1T-SnS2, Ag substituting for Sn (Ag_Sn), 1 out of 9 by rVV10 -> substitution energy E_sub 2.48 eV
InGa2P3 [Pmn21, #31], Ge substituting for P (Ge_P) (next to 1 Ga and 3 In), 1 out of 12 by OFR2 -> substitution energy E_sub 1.47 eV
AmSb [R-3m], Zr substituting for Am, 1 in 14 by r²SCAN (remark: doubtful: it includes the strain energy of another functional's geometry) -> substitution energy E_sub 0.15 eV
Ni, Sb on a lattice site (Sb_Ni), 1 out of 27 by r²SCAN (remark: doubtful) -> substitution energy E_sub 0.25 eV
Zr5Sn3P [P63/mcm, #193], Sb substituting for Sn (Sb_Sn), 1 out of 12 by PBEsol -> substitution energy E_sub -0.41 eV
La5GaTe8 [I-4], Y substituting for La (site 2 of 2), 1 in 10 by HSE06 (remark: doubtful: it includes the strain energy of another functional's geometry) -> substitution energy E_sub 0.71 eV
Ca2Ga2O5 [Ima2, #46], Se substituting for O (Se_O) (6-fold site), 1 out of 20 by PBEsol -> substitution energy E_sub 4.87 eV
FeCo5Ga6 [C2/m, #12], Si substituting for Ga (Si_Ga) (next to 6 Co and 2 Fe), 1 out of 12 by SCAN+rVV10 (remark: doubtful: it includes the strain energy of another functional's geometry) -> substitution energy E_sub -0.54 eV
benitoite-type BaSi4O9, Ga substituting for Si (Ga_Si) (6-fold site), 1 out of 8 by PBEsol -> substitution energy E_sub 4.93 eV
Sr2TeH2 [I4/mmm, #139], I substituting for Te (I_Te), 1 out of 9 by HSE06 (remark: doubtful: it includes the strain energy of another functional's geometry) -> substitution energy E_sub 1.15 eV
Au [Fm-3m], Rh substituting for Au, 1 in 27 by PBEsol (remark: doubtful) -> substitution energy E_sub 0.35 eV
SnSb2Te4 [R-3m, #166], Hf substituting for Sn (Hf_Sn), 1 out of 4 by SevenNet-l3i5 (machine-learned potential) (remark: doubtful: it includes the strain energy of another functional's geometry) -> substitution energy E_sub -0.91 eV
h-WO3 [P63/mcm, #193], F substituting for O (F_O) (next to 1 W), 1 out of 18 by SCAN+rVV10 (remark: doubtful: it includes the strain energy of another functional's geometry) -> substitution energy E_sub -0.69 eV
ordered Fe2Ga0.5Al2.5 [P4/mmm, #123], Li substituting for Ga (Li_Ga), 1 out of 4 by r²SCAN (remark: doubtful) -> substitution energy E_sub -1.58 eV
LaNb2Al4 [I4/mmm, #139], Ta substituting for Nb (Ta_Nb), 1 out of 8 by PBEsol -> substitution energy E_sub 0.20 eV
double perovskite Sr2AlTaO6, Ca substituting for Sr (Ca_Sr), 1 out of 8 by optB88-vdW (remark: doubtful: it includes the strain energy of another functional's geometry) -> substitution energy E_sub 0.43 eV
TiSn2O6 [P42/mnm, #136], F substituting for O (F_O) (site 2 of 2), 1 out of 24 by HSE06 -> substitution energy E_sub -0.16 eV
HfZr5N6 [P-6m2, #187], Sc substituting for Zr (Sc_Zr) (site 1 of 3), 1 out of 20 by SG4 (remark: doubtful: it includes the strain energy of another functional's geometry) -> substitution energy E_sub 0.02 eV
Pt2PdAl [Fmmm], Sn substituting for Al, 1 in 8 by r²SCAN+SOC (remark: doubtful: it includes the strain energy of another functional's geometry) -> substitution energy E_sub 1.31 eV
GdTaO4 [P2/c, #13], vanadium substituting for Ta, 1 out of 4 by SOGGA (remark: doubtful: it includes the strain energy of another functional's geometry) -> substitution energy E_sub 2.06 eV
MgPt3O6 [Cmmm, #65], Be substituting for Mg (Be_Mg), 1 out of 4 by AM05 (remark: doubtful: it includes the strain energy of another functional's geometry) -> substitution energy E_sub 2.18 eV
V3B2 [P4/mbm, #127], Cd substituting for vanadium (Cd_V) (12-fold site), 1 out of 18 by HSE06 -> substitution energy E_sub 3.70 eV
Ba2GaSn6 [Fm-3m, #225], Ge substituting for Ga (Ge_Ga), 1 out of 4 by r²SCAN+SOC -> substitution energy E_sub 0.42 eV
Ba2SrRuO6 [I4/m, #87], P substituting for O (P_O) (6-fold site), 1 out of 24 by PBEsol (remark: not the ground state) -> substitution energy E_sub 5.26 eV
ordered Ga0.8Al0.2As0.4Sb0.6 [Cm, #8], Se substituting for Sb (Se_Sb) (site 3 of 3), 1 out of 9 by LDA (remark: doubtful: it includes the strain energy of another functional's geometry) -> substitution energy E_sub -0.09 eV
SrRh6GeAs3 [P-6m2, #187], P substituting for As (P_As), 1 out of 9 by HSE06 -> substitution energy E_sub -0.31 eV
TaCr2 [Fd-3m, #227], Zr substituting for Cr (Zr_Cr), 1 out of 16 by r²SCAN -> substitution energy E_sub 1.41 eV
PdPt2NiGe2 [P3m1, #156], Cu substituting for Pt (Cu_Pt) (next to 4 Ge, 3 Pd and 3 Pt), 1 out of 12 by r²SCAN+SOC -> substitution energy E_sub 1.11 eV
Ti3RhZn2 [P4mm, #99], Cd substituting for Zn (Cd_Zn) (next to 1 Rh, 9 Ti and 4 Zn), 1 out of 8 by r²SCAN -> substitution energy E_sub 0.71 eV
ordered In0.2Ga0.8P0.8As0.2 [Cm, #8], Zn substituting for Ga (Zn_Ga) (site 3 of 4), 1 out of 12 by r²SCAN+rVV10 -> substitution energy E_sub 0.95 eV
CsMg4As3 [P4/mmm, #123], Ge substituting for As (Ge_As) (8-fold site), 1 out of 12 by PBEsol -> substitution energy E_sub 1.67 eV
MgSiO3 perovskite, H substituting for O (H_O) (4-fold site), 1 out of 24 by PBEsol -> substitution energy E_sub 6.88 eV